Computed values

When splitting of chemisorbed TiBr₃ into adsorbed TiBr₂ and a bromine adatom on Si-terminated C54-type TiSi₂(111) is calculated with RPBE//rev-vdW-DF2 (remark: the top lies below the separated reactants or products), the activation barrier from the adsorbed reactant is -0.09 eV.

When Li incorporated on the Zn sublattice next to a vacant O site in indium gallium zinc oxide (InGaZnO₄) (P2/m, No. 10) (row-ordered Ga/Zn, charge state -1, at the O site coordinated by 1 Zn (1.98 Å) and 3 In (2.15–2.17 Å)) is calculated with DFT (r2SCAN) (remark: such values missed their lab check), the initial-state O 1s binding-energy shift from the perfect crystal (one atom 2.2 Å from the defect's centre) is -0.72 eV, the initial-state O 1s binding-energy shift from the perfect crystal (mean over 2 atoms 2.3 Å from the defect's centre) is -0.73 eV, the initial-state O 1s binding-energy shift from the perfect crystal (one atom 3.2 Å from the defect's centre) is -0.50 eV, the initial-state O 1s binding-energy shift from the perfect crystal (one atom 3.7 Å from the defect's centre) is -0.21 eV and the initial-state O 1s binding-energy shift from the perfect crystal (mean over 2 atoms 3.9 Å from the defect's centre) is -0.34 eV.

When structurally amorphous W₆₀N₁₅O₂₅ (quenched from the melt, no thermal motion) is calculated with LDA + Kubo-Greenwood on PBEsol geometries (remark: the same calculation in r2SCAN missed its lab check on glasses; its elements have begun to separate, so it may depend on the cell's size; a learned potential made the glass), the residual resistivity is 256 μΩ cm.

When H₂O adsorbed on a bare MgO(100) slab (associative (non-dissociative) adsorption at 0.71 nm⁻²) is calculated with RPA+rSE@PBEsol//r²SCAN+rVV10, the adsorption energy (negative if bound) is -0.59 eV.

We ran transition-state theory on rev-vdW-DF2//r²SCAN+rVV10 on bis(cyclopentadienyl)cobalt adsorbed on a full inhibitor layer of bis(dimethylamino)dimethylsilane (bound by SiMe2(NMe2)2 → SiC6H17N2* + ½ H2; 0.7 per nm²) on bare Co(0001) surface (1.47 nm² supercell, gas pressure 10 Pa) (remark: not checked against measurements; with estimated vibrations) and found that its log10 of the equilibrium fractional coverage by the intact molecule, ignoring reactions (250 °C) is -3.3.

We ran r²SCAN+rVV10 on the band of the scissor of SiH2 bonded to C and Si (one mode per cell) at the reacting site before the step SiH2CH3* → SiH* + CH4(g) (at two bonded surface atoms (Si-SiH2CH3 and Si-H)) on otherwise hydrogen-terminated Si(110) surface (cell covering 1.3 square nanometres) and found that its harmonic wavenumber is 930 cm-1 and its harmonic wavenumber with D in place of H is 682 cm-1.

When a two-atom system of uncharged C and Re in free space (for the lowest-energy unrestricted determinant found) is calculated with scalar-relativistic Hartree-Fock (remark: unlike r2SCAN's), the net number of unpaired spins (0.9 Å apart) is 3.

When the dissociation of adsorbed HCOOH into adsorbed COOH and H on CH₂CHCH₂-precovered Rh(111) (3.0 CH₂CHCH₂ per nm²) (1.01 nm² of surface per periodic cell) is calculated with harmonic transition-state theory on rev-vdW-DF2 (remark: this method missed its lab check on clean surfaces' barriers), the log10 of the forward rate constant in s⁻¹ (200 °C) is 10.6, the log10 of the forward rate constant in s⁻¹ (300 °C) is 11.0, the log10 of the forward rate constant in s⁻¹ (400 °C) is 11.3 and the log10 of the backward rate constant in s⁻¹ (300 °C, per site at unit coverages) is 3.6.

When interstitial O₂ in a-In₂O₃ (site next to a void, relaxing at q = 0 to triplet O₂ with no O–metal bonds) is calculated with HISS (remark: a learned potential made the glass; not checked against measurements, and a related check on crystals missed; one site in one model), the effective correlation energy U is 0.58 eV.

We ran r²SCAN+rVV10 on rev-vdW-DF2 geometries on an ordered monolayer of the phosphonic acid C11H26NO3P (R-PO(OH)2 → RPO3H* + H*, R = 11-aminoundecyl, H* on a surface anion) on bare Cu2O(111) (remark: not checked against measurements; a non-stoichiometric surface may be more stable; a small difference, which magnifies errors; at one density or more, not every molecule is bonded to the surface; at one density or more, protons moved, so the layer isn't quite the equation's product; at one density or more, includes a rearrangement of the surface) and found that its reaction energy per added molecule (on going from 3.23 to 4.84 per nm², negative if favourable) is -2.8 eV.

When a free-standing (011) film of 12 cation layers cut from polar orthorhombic (Pca21) Hf0.5Zr0.5O2 (polar axis c, Hf and Zr in alternate planes, bare, faces named by its polarization as cut) is calculated with r²SCAN+rVV10 (remark: this method missed its lab check; the film left that phase as it relaxed, and what it became depends on the search), the change from the bulk in the spacing between cation layers 1 and 2 (counted from the polarization's positive face) is -36.0 %, the change from the bulk in the spacing between cation layers 2 and 3 (counted from the polarization's positive face) is 38.8 %, the change from the bulk in the spacing between cation layers 3 and 4 (counted from the polarization's positive face) is -27.0 %, the change from the bulk in the spacing between cation layers 4 and 5 (counted from the polarization's positive face) is 31.3 %, the change from the bulk in the spacing between cation layers 5 and 6 (counted from the polarization's positive face) is -24.0 % and the change from the bulk in the spacing between cation layers 6 and 7 (counted from the polarization's positive face) is 29.6 %.

When a two-atom system of uncharged Ti and Sb in free space (lowest-energy electronic solution found, classical scattering integral over the repulsive part of the pair potential, energy as ECM) is calculated with scalar-relativistic ωB97M-V (remark: not checked against measurements), the momentum-transfer cross section (at 100 eV) is 4.69 Å², the momentum-transfer cross section (at 300 eV) is 2.83 Å², the momentum-transfer cross section (at 1000 eV) is 1.45 Å² and the momentum-transfer cross section (at 3000 eV) is 0.742 Å².

When an O atom (bonded to 2 In and 2 Zn; 2.67 Å from the defect) at an O vacancy (charge 0; the missing O was bonded to 2 In and 1 Zn; nearest metals In at 1.7 Å, Zn at 1.8 Å, In at 1.9 Å, In at 3.3 Å and Zn at 3.3 Å) in amorphous indium gallium zinc oxide with an atomic ratio of In:Ga:Zn = 3:1:1 is calculated with DFT (r2SCAN) (remark: such values missed their lab check; a learned potential made the glass; it may ionize in a larger cell; includes a lasting rearrangement of the glass), the quadrupole coupling C_Q of ¹⁷O is -2.53 MHz and the field-gradient asymmetry η is 0.78.

We ran TASK on r²SCAN+rVV10 geometries on Cl-doped 2H-WS₂ (P63/mmc) with 1.56% of S sites substituted (5.7×10²⁰ cm⁻³) (bulk layered material, ordered neutral dopants, lattice constants fixed at pristine r2SCAN+rVV10 values, SOC neglected) (remark: not checked against measurements; its carriers are neither clearly free nor bound) and found that its energy of the conduction valley at 0.25 of the way from K to H relative to the band edge (undoped host) is 0.022 eV.

We ran DFT-PBEsol on a periodically ordered alloy containing 1 Al_Ga per 4 Ga lattice sites in gallium nitride (GaN) (P6₃mc, No. 186) (wurtzite phase, neutral P3m1 Ga₃AlN₄ cell with complete (0001) layers of Al, sheared on the (101̄0) plane in the [1̄21̄0] direction, remaining stresses relaxed to zero) and found that its true shear stress (at 21% shear strain) is 17.8 GPa, its true shear stress (at 24.5% shear strain) is 18.7 GPa, its true shear stress (at 26.3% shear strain) is 18.8 GPa, its true shear stress (at 28% shear strain) is 18.7 GPa, its true shear stress (at 29.8% shear strain) is 18.3 GPa and its true shear stress (at 31.5% shear strain) is 17.5 GPa.

We ran PBEsol on HSE06 geometries on the C interstitial in beta-Si₃N₄ (P6₃/m, No. 176) (net charge 0, S = 1 spin state, roughly Cs-symmetric) (remark: such values missed their lab check; not corrected for spin contamination; values under 150 MHz may be the supercell's) and found that its zero-field splitting D (spin-spin part only) is 33670 MHz and its size of the zero-field splitting E (spin-spin part only) is 86 MHz.

We ran rev-vdW-DF2//r²SCAN+rVV10 on the reaction MoOF4 → MoF4* + O* at a full inhibitor layer of acetic acid (bound by AcOH → C2H3O2* + ½ H2; 7.4 per nm²) on bare W(110) surface (cell footprint 1.48 nm²) (remark: not checked against measurements; from a constrained structure, not a true saddle; the inhibitors move aside, over an unknown barrier) and found that its transition-state energy (relative to the separated reactants) is 1.63 eV and its shift of the transition-state energy by the inhibitor (inhibited less uninhibited surface, each at its best site) is 5.22 eV.

We ran RPBE//r²SCAN+rVV10 on the etch step (*O)3SiBr + HF(g) + H2O(g) → (*O)2SiBrF + *OH + H2O(g) (HF breaking the Si-O back bond, with H2O as the proton's relay) on α-cristobalite SiO2(101) with 4.9 single silanols per nm² (1.63 nm² cell) (remark: not checked against measurements) and found that its co-adsorption energy of both molecules before reaction (negative if bound) is -0.76 eV, its reaction energy (from the separated reactants to the separated products) is 1.27 eV, its reaction energy (from the separated reactants to the separated products, at the best site found) is 0.00 eV and its reaction energy (from the separated reactants to the adsorbed products, before desorption) is 0.93 eV.

When an O atom (bonded to 1 In and 2 Zn; 3.65 Å from the defect) at an O vacancy holding one H (charge -1; as H on metal; the missing O was bonded to 3 In and 1 Zn; nearest metals In at 2.2 Å, In at 2.2 Å, Zn at 2.3 Å, In at 2.3 Å and Ga at 3.2 Å) in amorphous indium gallium zinc oxide with an atomic ratio of In:Ga:Zn = 4:2:3 is calculated with DFT (r2SCAN) (remark: not checked against measurements; a learned potential made the glass; it may ionize in a larger cell; metals trap two of the electrons, and in HSE06 such forms are almost never as stable as charge +1; without the cell's charged background, about 0.2 eV higher per unit of positive charge; with the core hole its sign may differ), the initial-state O 1s binding-energy shift (relative to its element's mean in the defect-free film) is -0.46 eV and the initial-state O 1s binding-energy shift (relative to the same atom without the defect) is 0.12 eV.

We ran DFT (r2SCAN) on the V_Ti–O complex in titanium aluminum carbide (Ti₂AlC) (P6₃/mmc, No. 194) (O coordinated by 3 Ti, one Al displaced from its lattice site onto the Ti sublattice) (remark: rough, from a coarse k-mesh) and found that its relaxation volume is -2.3 Å³.

We ran rev-vdW-DF2 on the CO adlayer on the Si-terminated NiSi₂(111) surface (1.15 nm² of surface per periodic cell) (remark: not checked against measurements; at best metastable in rev-vdW-DF2) and found that its mean adsorption energy per adsorbate (negative if bound) (7.8 per nm²) is -0.33 eV and its mean adsorption energy per adsorbate (negative if bound) (9.5 per nm²) is -0.34 eV.

We ran r²SCAN+rVV10 on In-doped rocksalt Al₀.₈₃Sc₀.₁₇N with 16.7% of the cation sites substituted (fully relaxed Al₃₂Sc₈In₈N₄₈ supercell, one special quasi-random structure) (remark: not checked against measurements) and found that its lattice constant a is 4.244 Å.

When Bi adsorbed on free-standing monolayer 1T-PtS₂ is calculated with r²SCAN+rVV10 + spin-orbit coupling (remark: depends on the cell's size; its spin or shape changed in this method; such values missed their lab check), the transition level above valence band (+1/0) is 1.03 eV, the transition level below conduction band (+1/0) is 0.98 eV and the transition level relative to the vacuum level (+1/0) is -5.57 eV.

When perovskite SrTiO3 with 3 Ba for Sr in 4 formula units (lowest arrangement found, (001) film at -1% biaxial strain, space group Pm, pseudocubic axes a ≤ b) is calculated with DFT-PBEsol (remark: the same calculation in PBEsol on the r2SCAN+rVV10 structure missed its lab check; functionals give different space groups; for one orientation of the dopants), the optical permittivity along a is 6.33, the optical permittivity along b is 6.33 and the optical permittivity along c is 5.74.